Computed values

Task: estimate the r2SCAN shifted to the HSE06 gap result for Na₃TlO₂ in Pnma.
Answer: refractive index at long wavelengths 2.11, electronic permittivity 4.46, refractive index at 589 nm 2.30, birefringence at long wavelengths 0.027, birefringence at 589 nm 0.044 and Abbe number 6.8

Q: What does r2SCAN give for Y₆Ag₅Ga in Cmmm?
A: The resistivity times mean free path along worst axis is 23.3 ×10⁻¹⁶ Ω m².

Q: What does r2SCAN give for Au₃GaSn in P2₁/m?
A: The electrons per atom (filled shells, Au 5d) is 9.6, the band centre from the Fermi level (filled shells, Au 5d) is -4.82 eV, the electrons per atom (filled shells, Ga 4s) is 1.4, the band centre from the Fermi level (filled shells, Ga 4s) is -6.54 eV, the electrons per atom (filled shells, Ga 4p) is 2.3 and the band centre from the Fermi level (filled shells, Ga 4p) is -3.95 eV.

Task: estimate the r2SCAN result for TmCuSi in P6₃/mmc.
Answer: interband ε2 (0.5 eV) 6.1, interband ε2 (0.75 eV) 14, interband ε2 (1 eV) 60, interband ε2 (1.25 eV) 38, interband ε2 (1.5 eV) 23 and interband ε2 (2 eV) 16

Q: What does r2SCAN give for MgAlO(AsO₄) in C2/c?
A: The formation energy is -2.39 eV/atom.

Q: What does r2SCAN shifted to the HSE06 gap give for Pm6CrSi2S14 in P1?
A: The refractive index at 589 nm (at 45° from a) is 2.60, the refractive index at 589 nm (at 25° from b) is 2.66 and the refractive index at 589 nm (at 46° from a) is 2.71.

Q: What does r2SCAN give for TiNbC₂ in P4/mmm?
A: The permittivity at 633 nm (ε1) is 6.0 and the permittivity at 633 nm (ε2) is 9.2.

Q: What does r2SCAN give for MgNiSn₃ in C2/m?
A: The width of hyperbolic range is 0.00 eV and the mean interband ε2 from 800 to 2500 nm is 63.

Task: estimate the r2SCAN result for Y₄ZnIn in P4/mmm.
Answer: plasma frequency 2.64 eV, rms Fermi velocity 3.58 ×10⁵ m/s, resistivity times mean free path 27.0 ×10⁻¹⁶ Ω m², lowest plasma frequency 1.09 eV, highest plasma frequency 3.14 eV and resistivity times mean free path along best axis 19.2 ×10⁻¹⁶ Ω m²

Task: estimate the r2SCAN result for SmRuSi in P4/nmm.
Answer: field gradient Vzz (Ru) 5.71 ×10²¹ V/m², field gradient's asymmetry (Ru) 0.00, quadrupole coupling size (Ru) 63.5 MHz, highest NQR line (Ru) 19.0 MHz, field gradient Vzz (Si) 0.12 ×10²¹ V/m² and field gradient's asymmetry (Si) 0.00

Task: estimate the r2SCAN result for CaRuSb₂ in P4/nmm.
Answer: formation energy -0.59 eV/atom

Q: What does r2SCAN give for Y₂Rh₅CuB₂ in P4/mbm?
A: The reflectance (450 nm) is 48 %, the reflectance (550 nm) is 53 %, the reflectance (633 nm) is 58 % and the reflectance (650 nm) is 58 %.

Q: What does r2SCAN+rVV10 give for BaLu₂Se₄ in Pnma?
A: The elastic constant (C44) is 40.3 GPa, the elastic constant (C55) is 28.7 GPa and the elastic constant (C66) is 34.0 GPa.

Q: What does r2SCAN+rVV10 shifted to the HSE06 gap give for Er₂H₂I₃Cl in P3m1?
A: The refractive index at 589 nm (across c) is 2.36 and the refractive index at 589 nm (along c) is 2.30.

Q: What does r2SCAN+rVV10 give for PdZrTe₃ in P2₁/m?
A: The states at the Fermi level is 0.62 per eV per atom.

Task: estimate the r2SCAN result for Zn₂MnPd₂O₈ in C2/m.
Answer: electrons per atom (filled shells, Zn 3d) 9.9, band centre from the valence band top (filled shells, Zn 3d) -4.93 eV, electrons per atom (filled shells, Mn 3d) 4.8, band centre from the valence band top (filled shells, Mn 3d) -3.74 eV, electrons per atom (filled shells, Pd 4d) 7.8 and band centre from the valence band top (filled shells, Pd 4d) -4.00 eV

Q: What does r2SCAN+rVV10 give for Rb₅HfS₄ in Pmmn?
A: The mean Bader charge (Rb) is 0.75 e, the mean Bader charge (Hf) is 2.10 e and the mean Bader charge (S) is -1.38 e.

Q: What does r2SCAN give for YPt₈P₂ in C2/m?
A: The width of hyperbolic range is 0.00 eV and the mean interband ε2 from 800 to 2500 nm is 43.

Task: estimate the r2SCAN result for Sc₂Co₃Al in R3̄m.
Answer: nearest neighbours (Co–Co) 2.47 Å, nearest neighbours (Co–Al) 2.52 Å and nearest neighbours (Sc–Co) 2.88 Å

Q: What does r2SCAN+rVV10 give for Ag₂RuO₂F₄ in C2/m?
A: The volume is 13.6 Å³/atom.

Task: estimate the r2SCAN result for Y2CrPt4Ge3 in P-4m2.
Answer: bulk modulus 141 GPa

Q: What does r2SCAN give for Nb₇Fe₆B₈ in P6/m?
A: The shear modulus is 175 GPa, the Young's modulus is 420 GPa, the Poisson ratio is 0.20, the density is 7.78 g/cm³, the hydrostatic bulk modulus is 233 GPa and the universal anisotropy index is 0.08.

Q: What does r2SCAN give for Mg₂Ga₇ in P3̄1m?
A: The permittivity at 633 nm (ε1) is -31 and the permittivity at 633 nm (ε2) is 31.

Task: estimate the r2SCAN result for Mg₂Co₃Ni in R3̄m.
Answer: log moment slope with log volume 0.67 and hydrostatic bulk modulus 123 GPa